DFT results

* Ag2ZnSiSSe3 (space group Cm), constrained to the Ag2CdSiSSe3 lattice: HSE06 computed smallest direct gap 1.358 eV
* Ti3Zr2SSe9 (space group P3m1), constrained to the Hf3Zr2SSe9 lattice: HSE06+D3(BJ) computed smallest direct gap 0.788 eV
* Sr4PbSe5 (space group I4/mmm), on the lattice of Sr4PbS5: LAK computed smallest direct gap 1.779 eV
* In2SbAsS6Se2 (space group P1): TPSSh computed smallest direct gap 2.728 eV